Calculated properties

crystal, case, theory, remark, result
reaction MoCp(CO)2(NO)* → Mo(CO)2(NO)* + (Cp)* on Mo(110) precovered with 11.4 O per nm², surface cell area 1.75 nm², harmonic transition-state theory on RPBE//rev-vdW-DF2, "the layer rearranges into a higher form than its reference, and a lower one may exist; the layer has a lower arrangement that the search missed; may be too fast, as any rise to the separated fragments isn't counted", log10 k_f(200 °C) in s⁻¹ -23.9; log10 k_f(300 °C) in s⁻¹ -17.4; log10 k_f(400 °C) in s⁻¹ -12.8
bare GaAs(110) surface, "surface Ga atom (bonded to H and 3 As; 0.1 Å below the adsorbate-free surface's top heavy atom) beside the adsorbed product of the step H2 → H* + H* (H2 dissociates at a bond to H), surface coverage 0.74 nm⁻²", r2SCAN on r2SCAN+rVV10 geometries, the product may have lower forms, "ground-state Bader charge of Ga 0.82 e; final-state Bader charge of Ga, including the core-hole charge 0.82 e"
adsorbate-free Rh(111), "band of the symmetric C-H stretch of CH2 bonded to C and Zn (mixed with the antisymmetric C-H stretch of CH3 bonded to C; one mode per cell) at the reacting site after the step ZnEt2 → ZnEt* + Et*, cell area 1.0 nm²", DFT (PBEsol), not checked against measurements; the product may have lower forms, out-of-plane IR intensity per cell 2.4 km/mol
adsorbate-free Ir(111), "band of the antisymmetric deformation of CH3 bonded to Si (6 modes per cell) at the reacting site after the step SiHMe3 → SiMe3* + H*, cell area 1.0 nm²", rev-vdW-DF2, such values missed their lab check in r2SCAN+rVV10; the product may have lower forms, mean harmonic wavenumber weighted by IR intensity 1390 cm^-1
β-Si3N4(0001) with 6.0 NH2 and 6.0 NH per nm², "N atom (in Cl5H5HfN3Si2; bonded to 2 H, Si and Hf; donating an H bond to Cl) of the adsorbed product of the step Hf-N-H* + Si2Cl6 → Hf-N-Si(SiCl3)Cl2* + HCl (earlier: HfCl4 binds at N-H and loses Cl as HCl, then NH3 replaces the grafted group's Cl with NH2, releasing HCl (three times); SiCl3 = trichlorosilyl), coverage 0.67 per nm²", r2SCAN ΔSCF on r2SCAN+rVV10 geometries, not checked against measurements; the product may have lower forms, "N 1s XPS peak shift in binding energy, referenced to N with 3 bonded H neighbours in NH3 vapour -3.48 eV; ΔBE_initial(N 1s) vs. N bonded to 3 H in NH3(g) -0.82 eV; screening contribution to the N 1s binding energy shift with respect to N bound to 3 H atoms in gaseous NH3 -2.66 eV"
"Y,F-codoped polar orthorhombic Hf0.5Zr0.5O2 (Pca2₁) with Y on 3.12% of cation sites and F on 1.56% of anion sites", "unstressed, disorder represented by a single Zr16Hf15YO63F quasirandom cell", DFT (PBEsol), not checked against measurements, cell length a 5.250 angstrom; b lattice parameter 5.044 angstrom; c lattice parameter 5.070 angstrom
sinoite (disilicon dinitride oxide), "vanadium-on-Si substitution, charge 0, spin 1/2, about C1 symmetry, nucleus: N with 2 Si at 1.71 to 1.72 Å and 1 V at 1.84 Å, 1.84 Å from the atom with the most spin", DD-PBE0 on HSE06 geometries, -, isotropic ¹⁴N hfcc -6.96 MHz; nitrogen-14 anisotropic hyperfine parameter (A∥ − a)/2 -1.58 MHz; spin density integrated over the atom's Voronoi cell -0.006 electrons
bare GaN(10-10) surface, "surface Ga atom (bonded to 3 N, and to I of the adsorbate; 0.2 Å below the adsorbate-free surface's top heavy atom; one of 2 alike) beside intact adsorbed SiH2I2, surface coverage 1.01 nm⁻²", HSE06 ΔSCF on r2SCAN+rVV10 geometries, "its lab check passed, but had no case like this; at best metastable, as a reacted form is lower", gallium 2p3/2 core-electron binding energy shift (ΔCEBE) from the same level in the substrate 0.60 eV